Calculated properties

| crystal | space group | system | functional | result |
|---|---|---|---|---|
| BaSrIr | P21/m | - | r²SCAN+rVV10 | 5p-projected electron count per Ba site in the occupied bands 6.0; occupied Ba 5p band center relative to the Fermi level -14.35 eV; 5d-projected electron count per Ir site in the occupied bands 8.3; occupied Ir 5d band center relative to the Fermi level -2.78 eV |
| PdY<sub>3</sub> | #63 | - | r²SCAN | maximum spin moment within an atomic sphere 0.23 Bohr magnetons |
| RuY<sub>4</sub>Se<sub>3</sub> | #65 | 99Ru Mössbauer effect | r²SCAN | Ru isomer shift relative to Ru metal 0.40 mm/s; e²qQ for Ru 1.64 mm/s; Ru-site V<sub>zz</sub> 21.2 ×10²¹ V/m²; (V<sub>xx</sub> − V<sub>yy</sub>)/V<sub>zz</sub> at the Ru site 0.49 |
| RhCa<sub>2</sub>P | #160 | - | r²SCAN+rVV10 | ρλ along the worst axis 163 ×10⁻¹⁶ Ω m² |